Q: What does PBEsol+SOC give for V3N [P6322] (on the lattice of Co3N)?
A: The DOS within ~0.2 eV of EF is 0.984 states/eV per atom.

Q: What does vdW-DF-cx give for MgY3C [Pm-3m]?
A: The DOS within ~0.2 eV of EF is 1.356 states/eV per atom.

Q: What does DFT-PBEsol give for tetragonal Hf2GaSb3 [P-4m2] (at p = 1.5 GPa)?
A: The DOS within ~0.2 eV of EF is 0.363 states/eV per atom.

Task: estimate the DFT-HSE06 result for tetragonal FePt2Sb [I4/mmm] (lattice fixed to that of FeRh2Sb).
Answer: DOS within ~0.2 eV of EF 0.412 states/eV per atom, spin polarisation in the vicinity of the Fermi level -17.10 % and largest on-site spin moment 3.417 Bohr magnetons

Q: What does DFT-PBEsol give for HfNbMo2C4 [Pmm2]?
A: The DOS within ~0.2 eV of EF is 0.435 states/eV per atom, the G_VRH is 178.2 GPa, the Young's modulus (Voigt–Reuss–Hill average) is 450.6 GPa, the ν (Hill average) is 0.265, the polycrystalline longitudinal sound velocity is 7.530 km/s and the transverse elastic wave velocity in the polycrystal is 4.260 km/s.

Task: estimate the WC result for tetragonal Ca3Zn2Ga [P4/mmm] (-0.5% biaxial strain parallel to (100)).
Answer: DOS within ~0.2 eV of EF 0.508 states/eV per atom, strain energy 0.289 meV atom⁻¹ and average in-plane stress (tensile positive) -0.288 GPa

Q: What does DFT-HSE06 give for orthorhombic LaYOs2Ge2Si4 [Amm2]?
A: The DOS within ~0.2 eV of EF is 0.308 states/eV per atom.

Q: What does DFT-PBEsol give for tetragonal TiCoAg [I4mm]?
A: The DOS within ~0.2 eV of EF is 0.642 states/eV per atom, the ⟨vF⟩ is 2.535 10⁵ m/s, the G_VRH is 38.54 GPa, the Young's modulus (Voigt–Reuss–Hill average) is 106.8 GPa, the elastic stiffness constant C11 is 187.1 GPa and the elastic stiffness constant C12 is 176.2 GPa.

Task: estimate the r2SCAN+SOC result for tetragonal Hf4Nb3 [I4/mmm].
Answer: DOS within ~0.2 eV of EF 1.566 states/eV per atom

Task: estimate the DFT (LDA) result for tetragonal ScRh2PtB [P4/mmm] (lattice fixed to that of ScRh2NiB).
Answer: DOS within ~0.2 eV of EF 0.077 states/eV per atom

Q: What does DFT-PBEsol give for trigonal InB2P2Sb [P3m1]?
A: The DOS within ~0.2 eV of EF is 0.179 states/eV per atom, the G_VRH is 46.32 GPa, the Young's modulus (Voigt–Reuss–Hill average) is 118.7 GPa, the elastic stiffness constant C11 is 135.3 GPa, the elastic stiffness constant C12 is 57.67 GPa and the elastic stiffness constant C13 is 54.31 GPa.

Q: What does MS-B86bl give for hexagonal WHfS4 [P-6m2]?
A: The DOS within ~0.2 eV of EF is 0.205 states/eV per atom.

Q: What does DFT-PBEsol give for tetragonal CaTlN [P4/nmm]?
A: The DOS within ~0.2 eV of EF is 0.149 states/eV per atom, the G_VRH is 37.52 GPa, the Young's modulus (Voigt–Reuss–Hill average) is 94.64 GPa, the elastic stiffness constant C11 is 114.4 GPa, the elastic stiffness constant C12 is 39.09 GPa and the elastic stiffness constant C13 is 43.98 GPa.

Q: What does DFT (LDA) give for tetragonal YPtAuAg [I-4m2] (under uniaxial strain of +0.5% in the [001] direction)?
A: The DOS within ~0.2 eV of EF is 0.313 states/eV per atom, the ⟨vF⟩ is 6.305 10⁵ m/s, the strain energy is 0.167 meV atom⁻¹ and the applied uniaxial stress (σ > 0 for tension) is 0.690 GPa.

Task: estimate the DFT-PBEsol result for Lu2FeZnO6 [R-3].
Answer: DOS within ~0.2 eV of EF 0.536 states/eV per atom, spin polarisation in the vicinity of the Fermi level -100 %, G_VRH 48.85 GPa, Young's modulus (Voigt–Reuss–Hill average) 131.7 GPa, elastic stiffness constant C11 284.8 GPa and elastic stiffness constant C12 157.2 GPa

Task: estimate the DFT-r2SCAN result for trigonal strontium disilicide (SrSi2) [P-3m1].
Answer: DOS within ~0.2 eV of EF 0.173 states/eV per atom, ⟨vF⟩ 6.454 10⁵ m/s, intraband plasma frequency ωp (isotropic average) 2.934 eV, in-plane Drude plasma frequency 3.156 eV, free-carrier plasma energy in the c direction 2.429 eV and direction-averaged ρλ 40.11 10⁻¹⁶ Ω m²

Task: estimate the DFT (LDA) result for rhombohedral BaPdHgGa [R3m].
Answer: DOS within ~0.2 eV of EF 0.571 states/eV per atom and ⟨vF⟩ 5.194 10⁵ m/s

Task: estimate the revTPSS result for rhombohedral silver indium telluride (AgInTe2) [R3m].
Answer: DOS within ~0.2 eV of EF 0.160 states/eV per atom and ⟨vF⟩ 3.332 10⁵ m/s

Task: estimate the WC result for tetragonal Sc2CoIn [P4/mmm] (ε_biax = -1.5% in the (100) plane, all other strains zero).
Answer: DOS within ~0.2 eV of EF 0.485 states/eV per atom, ⟨vF⟩ 4.218 10⁵ m/s, spin polarisation in the vicinity of the Fermi level 14.56 % and largest on-site spin moment 0.902 Bohr magnetons

Q: What does MS0 give for tetragonal ZrPbTe [P4/nmm]?
A: The DOS within ~0.2 eV of EF is 0.277 states/eV per atom.

Task: estimate the AM05 result for trigonal ordered PbGe0.5Sn0.5 [P3m1].
Answer: DOS within ~0.2 eV of EF 0.191 states/eV per atom

Q: What does DFT-HSE06 give for tetragonal BaMgAg2Al [I-4m2]?
A: The DOS within ~0.2 eV of EF is 0.447 states/eV per atom.

Q: What does DFT-HSE06 give for ScTi2PdN [I4/mcm]?
A: The DOS within ~0.2 eV of EF is 0.272 states/eV per atom.

Q: What does vdW-DF-cx give for ZrTi2W [P4/mmm]?
A: The DOS within ~0.2 eV of EF is 1.554 states/eV per atom and the ⟨vF⟩ is 3.102 10⁵ m/s.

Task: estimate the BEEF-vdW result for tetragonal VTiCN [P4/nmm].
Answer: DOS within ~0.2 eV of EF 0.553 states/eV per atom

Task: estimate the DFT-HSE06 result for tetragonal BaLa2Au [P4mm].
Answer: DOS within ~0.2 eV of EF 1.214 states/eV per atom, ⟨vF⟩ 2.552 10⁵ m/s, G_VRH 12.94 GPa, Young's modulus (Voigt–Reuss–Hill average) 33.22 GPa, elastic stiffness constant C11 51.24 GPa and elastic stiffness constant C12 14.00 GPa

Task: estimate the DFT (LDA) result for PdSbAs [Pmn21].
Answer: DOS within ~0.2 eV of EF 0.396 states/eV per atom

Task: estimate the DFT-r2SCAN result for orthorhombic ruthenium diboride.
Answer: DOS within ~0.2 eV of EF 0.191 states/eV per atom

Task: estimate the HISS result for hexagonal Ti2Te [P63/mmc].
Answer: DOS within ~0.2 eV of EF 0.499 states/eV per atom

Task: estimate the rSCAN result for hexagonal Sc3NiAl3Si2 [P-62m].
Answer: DOS within ~0.2 eV of EF 0.414 states/eV per atom

Q: What does SG4 give for orthorhombic SrCuO2 (strained +2.4% in shear between [010] and [001])?
A: The DOS within ~0.2 eV of EF is 0.172 states/eV per atom, the strain energy is 1.841 meV atom⁻¹ and the shear stress is 1.736 GPa.

Q: What does PBEsol+SOC give for tetragonal Sc2NbZn [P4/mmm]?
A: The DOS within ~0.2 eV of EF is 0.912 states/eV per atom and the ⟨vF⟩ is 2.883 10⁵ m/s.